Simulation summary

At the r2SCAN+rVV10 level, ZnAlSbSe(010) surface (space group Pmn21, no. 31) shows an ionization potential (IP) of 4.76 eV.

At the DFT (PBEsol) level, La2Si2As2P3H(102) surface (space group P21, no. 4) shows an ionization potential (IP) of 4.36 eV.